According to r²SCAN with semicore states, a Ga atom (bonded to 4 O at 1.78 to 1.86 Å) in non-crystalline InGaZnO4 formed by cooling at 270 kelvin per picosecond (undefected host, quenched structure no. 7) (remark: such values missed their lab check; a learned potential made the glass) has a quadrupole coupling C_Q of ⁷¹Ga of -16.2 MHz.